Computed values

RbAlBP2O8(OH) (space group P2_1/c) was studied in DFT-r2SCAN, where its bulk elastic modulus equals 54 GPa. SnGe2Se3 (space group P2_1/m) was studied in r2SCAN+rVV10, where its formation enthalpy equals -0.3 eV per atom. Ba2Pt6AlP (space group R-3m) was studied in DFT-r2SCAN, where its imaginary part of the interband dielectric function at 0.5 eV equals 64, its imaginary part of the interband dielectric function at 0.75 eV equals 44, its imaginary part of the interband dielectric function at 1 eV equals 23, its imaginary part of the interband dielectric function at 1.25 eV equals 18, its imaginary part of the interband dielectric function at 1.5 eV equals 14 and its imaginary part of the interband dielectric function at 2 eV equals 16. Within DFT-r2SCAN, Ti4W2C3P3 (space group C2/c) is found to have an ε_1 at 633 nm of 4.0 and an imaginary permittivity ε″ at 633 nm of 22. BiCr3(BO3)4 (space group R32) was studied in r2SCAN+U, where its Curie point T_c equals 18 K, its mean-field ordering temperature equals 23 K, its Weiss temperature equals 23 K, its bandwidth of the spin-wave dispersion equals 7.4 meV, its magnon stiffness equals 15 meV Å² and its exchange constant A equals 0.27 pJ/m. Within r2SCAN+rVV10, AuAsSe (space group P2_1/c) is found to have a 4p orbital population per Se atom (occupied states) of 4.4 and an occupied Se 4p band centre relative to the VBM of -3.52 eV. KRhH2F8 (space group P-1) was studied in r2SCAN+rVV10 shifted to the HSE06 gap, where its calculated absorption edge offset above E_g equals 0.94 eV, its photon energy hν at the 10 per micron onset of direct absorption equals 3.14 eV, its α_dir(589 nm) equals 0.00 per μm and its limiting efficiency of a 0.5-micrometre-thick solar cell based on the direct absorption spectrum equals 4.9 %. Within r2SCAN shifted to the HSE06 gap, SrGaSiH (space group P3m1) is found to have a calculated absorption edge offset above E_g of 0.77 eV, a photon energy hν at the 10 per micron onset of direct absorption of 2.16 eV, an α_dir(589 nm) of 7.0 per μm and a limiting efficiency of a 0.5-micrometre-thick solar cell based on the direct absorption spectrum of 12.7 %. C7H4N4O3Zn (space group P2_1/c) was studied in r2SCAN+rVV10, where its formation enthalpy equals -0.4 eV per atom. Within DFT-r2SCAN, Ni5Zn4 (space group I4/mmm) is found to have a hyperbolic bandwidth of 0.00 eV and an average interband dielectric loss factor ε″ over the 800–2500 nm band of 62. Within r2SCAN+U, Sr3Ca5Mn5Ti3O24 (space group P1) is found to have a splitting between the top valence band and the next same-spin band of 0.00 eV. CaBeSi2O6 (space group C2/c) was studied in DFT-r2SCAN, where its average Bader volume of Ca equals 12.0 Å3, its average Bader volume of Be equals 1.4 Å3, its average Bader volume of Si equals 2.8 Å3 and its average Bader volume of O equals 16.1 Å3. La2Cu3AuGa4 (space group P-4m2) was studied in DFT-r2SCAN, where its plasma frequency ω_p equals 4.89 eV, its v_F,rms equals 5.30 ×10⁵ m/s, its product of electrical resistivity ρ and carrier mean free path λ equals 11.9 ×10⁻¹⁶ Ω m², its lowest plasma frequency ω_p equals 4.16 eV, its maximum plasma energy ħω_p equals 5.22 eV and its ρ × λ (best axis) equals 10.5 ×10⁻¹⁶ Ω m². Within DFT-r2SCAN, Sr3EuHf4O12 (space group Pm) is found to have a bandgap calculated with spin–orbit coupling (SOC) of 0.38 eV. Ba3InGe (space group C2/m) was studied in DFT-r2SCAN, where its average Ba Bader charge equals 1.05 e, its average In Bader charge equals -1.51 e and its average Ge Bader charge equals -1.63 e. ordered YTiGe0.5Si0.5 (space group P4mm) was studied in DFT-r2SCAN, where its 4p orbital population per Ge atom (occupied states) equals 3.3, its band center ε_4p − E_F of occupied Ge states equals -2.33 eV, its 3p orbital population per Si atom (occupied states) equals 3.3 and its band center ε_3p − E_F of occupied Si states equals -2.33 eV. Ca2Ag3AuAl4 (space group P-4m2) was studied in DFT-r2SCAN, where its hyperbolic bandwidth equals 0.00 eV and its average interband dielectric loss factor ε″ over the 800–2500 nm band equals 37. Within r2SCAN+U, VB4O7 (space group Cmcm) is found to have a 44 component of the elastic stiffness tensor in Voigt notation of 151 GPa, a 55 component of the elastic stiffness tensor in Voigt notation of 179 GPa and a 66 component of the elastic stiffness tensor in Voigt notation of 97.4 GPa. Within r2SCAN+U, ordered Ba0.2Sr0.8MoO3 (space group P4/mmm) is found to have an average Bader volume of Ba of 21.5 Å3, an average Bader volume of Sr of 16.3 Å3, an average Bader volume of Mo of 10.1 Å3 and an average Bader volume of O of 12.6 Å3. Within DFT-r2SCAN, LaMnZn11 (space group C2/m) is found to have an average La Bader charge of 1.38 e, an average Mn Bader charge of 0.31 e and an average Zn Bader charge of -0.15 e. RhSn4S8 (space group R-3m) was studied in DFT-r2SCAN, where its net magnetization equals 0.026 T and its spin polarization of the density of states at the Fermi level equals 11 %. SrRhSn3 (space group I4mm) was studied in DFT-r2SCAN, where its first-neighbor distance r(Rh–Sn) equals 2.55 Å and its first-neighbor distance r(Sr–Sn) equals 3.50 Å. LuPt2Be (space group Cmcm) was studied in DFT-r2SCAN, where its plasma frequency ω_p equals 4.12 eV, its v_F,rms equals 6.09 ×10⁵ m/s, its product of electrical resistivity ρ and carrier mean free path λ equals 18.9 ×10⁻¹⁶ Ω m², its lowest plasma frequency ω_p equals 3.73 eV, its maximum plasma energy ħω_p equals 4.62 eV and its ρ × λ (best axis) equals 14.7 ×10⁻¹⁶ Ω m². Within DFT-r2SCAN, 4H-SiC (space group P63mc) is found to have a ΔE(VB1–VB2) of 0.00 eV.